| compound | system | theory | remark | result |
|---|---|---|---|---|
| MgO:Be (rock salt, 4 Be_Mg in 16 f.u.) | one quasi-random cell, (111) film at +1% biaxial strain, space group P1, pseudocubic axes a ≤ b ≤ c, single domain at 0 K and fixed strain | PBEsol | not checked against measurements; for one orientation of the dopants; r2SCAN+rVV10 misses the rise in permittivity seen in real (Be,Mg)O films | large-signal out-of-plane permittivity over ±1 MV/cm 9.84; out-of-plane ΔP at 1 MV/cm 0.78 μC/cm2; capacitive energy density at 1 MV/cm (E ⊥ film plane) 0.39 J/cm³ |
| anatase (TiO2)_8 containing 1 substitutional Sn at Ti positions | (101) film at -2% biaxial strain, space group Cm, the ideal anatase cell's axes, single domain at 0 K and fixed strain | PBEsol | the same calculation in r2SCAN+rVV10 missed its lab check | large-signal out-of-plane permittivity over ±1 MV/cm 65.4; field-induced polarization perpendicular to the film at 1 MV/cm, for the stiffer field polarity 5.57 μC/cm2; volumetric energy storage density (ESD) at 1 MV/cm across the film thickness in the stiffer bias polarity 2.74 J/cm³ |
| perovskite-type BaSnO3 | (110) thin film, 0% in-plane biaxial strain, C2/m, pseudocubic setting with a ≤ b, single domain, clamped cell, 0 K | PBEsol | not checked against measurements; its symmetry isn't settled; the gap is narrow, which makes responses unsure | large-signal out-of-plane permittivity over ±1 MV/cm 21.8; out-of-plane ΔP at 1 MV/cm 1.84 μC/cm2; capacitive energy density at 1 MV/cm (E ⊥ film plane) 0.92 J/cm³ |
| perovskite-type LaScO3 | (110) thin film at a biaxial misfit strain of -2%, Pnma symmetry, a ≤ b in pseudocubic notation, single-domain state at 0 K, mechanically clamped | r2SCAN+rVV10 with PBEsol's Born charges and ε∞ | not checked against measurements | large-signal out-of-plane permittivity over ±1 MV/cm 27.3; out-of-plane ΔP at 1 MV/cm 2.33 μC/cm2; capacitive energy density at 1 MV/cm (E ⊥ film plane) 1.16 J/cm³ |